RPBE//rev-vdW-DF2 predicts that Ru(CO)₅ on H-precovered Ru(0001) (10.1 H/nm²) (1.59 nm² cell) (remark: the same calculation in rev-vdW-DF2 missed its lab check on clean surfaces; a ligand is bound by another atom than usual; an adsorbed state may be short-lived; it may split as it lands; the search may have missed a lower arrangement of the layer) has an adsorption energy, with more negative values meaning stronger binding of -1.49 eV.
optB88-vdW//rev-vdW-DF2 gives POF₃/Rh(111) (remark: the same calculation in rev-vdW-DF2 missed its lab check; some starts fell apart, so it may be short-lived) an adsorption energy, with more negative values meaning stronger binding of -0.52 eV and an energy of formation from H₂O(g), PH₃(g), HF(g) and H₂(g) of -2.43 eV.